1. orthorhombic potassium niobium oxide, (010) in-plane biaxial strain of +0.8%: DD-r2SCANH calculated E_gap 4.09 eV
2. SrLaIr in P3m1: PET-MAD-S 1.6 (machine-learned potential) elastic stiffness constant C44 7.92 GPa, Poisson's ratio (Voigt–Reuss–Hill average) 0.327, speed of sound (longitudinal, polycrystalline) 2.561 km s⁻¹, isotropic aggregate VS 1.298 km s⁻¹, ΘD (elastic) 130.9 K
3. MgZrTiO5 in Cmc21: DD-r2SCANH calculated E_gap 6.09 eV
4. GaAl4N5 in Imm2: PET-OMAD-S (machine-learned potential) G_VRH 111.4 GPa, Young's modulus (Voigt–Reuss–Hill average) 280.0 GPa, Poisson's ratio (Voigt–Reuss–Hill average) 0.257, Vickers hardness HV from an empirical formula 16.82 GPa, speed of sound (longitudinal, polycrystalline) 9.397 km s⁻¹, isotropic aggregate VS 5.376 km s⁻¹
5. In2C3N6 in C2/m, -1.5% uniaxial strain along [100]: GW (G0W0@r2SCAN) calculated Eg (direct) 3.373 eV
6. stannite-type Cu2CdSiTe4: HSE06 calculated E_gap 1.32 eV
7. Ti3ReNi2 in P4/mmm: r²SCAN (remark: without LO-TO splitting) highest phonon wavenumber at q = 0 (without LO–TO splitting) 313 1/cm
8. Sn5SSe3Te in R3m, +0.75% uniaxial strain along [0001]: HISS calculated E_gap 0.35 eV
9. SnGeSi2O8 in P2/m: LDA harmonic average of the effective mass of holes over crystal directions 1.303 m₀
10. Rb2Zn2PAs in P-6m2: MS2 formation enthalpy -0.40 eV/atom
11. KBiO2 in C2/c, +3% biaxial strain in the (010) plane: GGA-PBEsol lowest optical phonon frequency at Γ (imaginary shown as negative) 67.08 1/cm, orientationally averaged electronic relative permittivity εr,∞ 4.362, zero-frequency electronic refractive index (directional average) 2.088
12. BiAsO4 in I41/a: DD-r2SCANH calculated E_gap 5.11 eV
13. CuAlCl4 (copper(I) tetrachloroaluminate) in I-4: LDA (remark: without LO-TO splitting) highest phonon wavenumber at q = 0 (without LO–TO splitting) 475 1/cm
14. Pt2Mo-type MoNi2 in Immm, -4.5% biaxial strain in the (001) plane: PET-OMAD-S (machine-learned potential) V/N 11.3 Å³/atom
15. Hf2VAu in P4/mmm: SevenNet-0 (machine-learned potential) lowest optical phonon frequency at Γ (imaginary shown as negative) 60.29 1/cm
16. WPtAg in P4/nmm: HISS calculated E_gap 0.00 eV
17. Ge2SO3 in P21: HSE06 isotropic aggregate VS 2.587 km s⁻¹, ΘD (elastic) 322.4 K
18. NaIBr6 in R-3: r²SCAN G_VRH 6.00 GPa, Young's modulus (Voigt–Reuss–Hill average) 15.51 GPa, elastic stiffness constant C11 20.58 GPa, elastic stiffness constant C12 7.16 GPa, elastic stiffness constant C13 8.28 GPa
19. YScS2 in P4/mmm: PET-OMAD-S (machine-learned potential) G_VRH 46.41 GPa, Young's modulus (Voigt–Reuss–Hill average) 120.4 GPa, Γ-point frequency of the computational cell's topmost phonon branch 348.0 1/cm, enthalpy of mixing ΔH_mix from the Fm-3m end members YS and ScS 38.84 meV atom⁻¹, Poisson's ratio (Voigt–Reuss–Hill average) 0.297, speed of sound (longitudinal, polycrystalline) 6.070 km s⁻¹
20. Ca3MnC4 in C2/m: optB88-vdW (remark: doubtful: it includes the strain energy of another functional's geometry) formation enthalpy -0.14 eV/atom
21. Al3P2Sb in I-4m2, on the lattice of Al3P2As: LDA lowest optical phonon frequency at Γ (imaginary shown as negative) 66.92 1/cm
22. Sc4GeO8 in C2/m, on the lattice of Ga4GeO8: r²SCAN (remark: without LO-TO splitting) highest phonon wavenumber at q = 0 (without LO–TO splitting) 805 1/cm
23. NaHClBr in Cm, +1.5% biaxial strain in the (100) plane, other dimensions held: r2SCAN+D3(BJ) total energy per atom referenced to zero strain 1.257 meV atom⁻¹, mean biaxial stress (tension positive) 0.509 GPa
24. MgPt in P4/mmm: HSEsol V/N 15.1 Å³/atom